Computed values

* intermetallic Zr3V3Ir2 (Pmm2): r²SCAN calculated band-gap energy 0.00 eV
* C34H16 (P2_1/c), -2.25% (001) biaxial strain, out-of-plane dimension fixed: RS-DDH (remark: doubtful: the step to a band edge, which was taken from another method's bands, may not hold here) calculated band-gap energy 2.61 eV